Compound & Space group & Case & Functional & Remark & Result \\
\hline
LiNiSn2 & R3m & - & r²SCAN & - & volume 19.6 Å³/atom \\
tetragonal PrPd2Au4 & I4/mmm & - & r²SCAN & 4f moments left out & net moment 0.00 μB/atom \\
tetragonal ZrNbTc & P4/nmm & spin-orbit: if heavy & phonons alone in r²SCAN, at 300 K & - & phonon-limited resistivity at 300 K 24.06 μΩ cm; mean free path of electrons at 300 K in r2SCAN, with any correction for spin-orbit coupling 5.5 nm \\
tetragonal Y2PdSb2 & P-4m2 & - & r²SCAN & - & volume 26.5 Å³/atom \\
2H-silver nickelate & P63/mmc & - & r²SCAN & - & net moment 0.25 μB/atom \\
chalcopyrite CuBSe2 & I-42d & - & HSE06 & - & lattice thermal conductivity along a at 300 K by the Boltzmann equation in HSE06 6.22 W/(m K); lattice thermal conductivity along b at 300 K by the Boltzmann equation in HSE06 6.22 W/(m K); lattice thermal conductivity along c at 300 K by the Boltzmann equation in HSE06 7.06 W/(m K); free path beyond which half of the heat is carried at 300 K by the Boltzmann equation in HSE06 101.3 nm; mean lattice thermal conductivity with one isotope of each element at 300 K by the Boltzmann equation in HSE06 6.77 W/(m K); share of the heat-carrying phonons' scattering that is by four-phonon collisions in HSE06 at 300 K 6.7 % \\
orthorhombic Ba2SmInSe5 & Cmc21 & - & r²SCAN+rVV10 & 4f moments left out & net moment 0.00 μB/atom \\
tetragonal CaZnBi2 & I4/mmm & - & r²SCAN & - & energy of formation -0.45 eV/atom \\
orthorhombic LaO(O2) & Cmcm & - & r²SCAN & - & energy of formation -2.30 eV/atom \\
monoclinic aluminium telluride (Al2Te3) & Cc & - & derived from AMSET without the carriers' screening of phonons (r²SCAN's bands fitted to HSE06's, with spin-orbit coupling), and from the phonons' Boltzmann equation (r²SCAN) & - & peak figure of merit with holes at 600 K for the lattice scaled from 300 K 0.183 \\
tetragonal LuCu2 & I4/mmm & - & r²SCAN & - & net moment 0.00 μB/atom \\
InSb2Te4 & R-3m & wavelength: 350, thickness: 10 & r²SCAN+rVV10 & - & yellowness b* -7; chroma C* 7; share of sunlight that a flat surface absorbs 38 %; transmittance of daylight through a film 10 nm thick 11 %; width of the hyperbolic range of photon energy 0.00 eV; contrast of the reflectance between polarisations at 350 nm 3 points \\
rhombohedral Ba3Lu4O9 & R3 & - & HSE06 & - & static permittivity 27.9 \\
hexagonal Th7Rh3 & P63mc & - & r²SCAN, with independent particles & - & film's extinction coefficient k at 365 nm 2.71; film's refractive index n at 365 nm 2.07 \\
monoclinic V8GaC4 & C2/m & - & r²SCAN & - & energy of formation -0.54 eV/atom \\
tetragonal MgFe3Cr8O16 & P-4m2 & - & r²SCAN+U, with HSE06's ε∞ & - & static permittivity 12.8 \\